DFT-r2SCAN predicts that nickel aluminum phosphide (Ni2AlP) (P2_1/c) has a smallest interatomic separation of 2.216 Å.